DFT results

When Fe<sub>3</sub>IrN (Pm-3m) is calculated with r2SCAN, the density of states within about 0.2 eV of the Fermi level is 0.702 states/eV per atom, the spin polarisation near the Fermi level is -71.52 % and the largest spin moment on one atom is 2.862 μB.

We ran B3LYP on F<sub>6</sub>SrV (R-3m) (spins ferromagnetic) and found that its largest spin moment on one atom is 0.944 μB.

We ran PBEsol on Al<sub>2</sub>Pt<sub>5</sub>U (I4/mmm) and found that its energy of formation is -0.80 eV per atom.

We ran PBEsol on Cr<sub>4</sub>InNiSe<sub>8</sub> (F-43m) (remark: doubtful) and found that its volume is 20.2 Å³ per atom.